With r2SCAN, we obtain for ordered W0.5Mo0.5Ge0.25Si1.75 (P4mm, no. 99) a phonon-limited resistivity at 300 K of 15.1 μΩ cm.
With TASK, we obtain for Zr2MoS6 (C2/m, no. 12) a net moment of 0.22 μB/atom.
Calculations on Hf2Mo (I4/mmm, no. 139) with LDA (VWN) yield a calculated band gap of 0.00 eV.
With HSE06, we obtain for Pb2CdS3 (Immm, no. 71) (remark: without LO-TO splitting) a top optical phonon of 235 cm-1.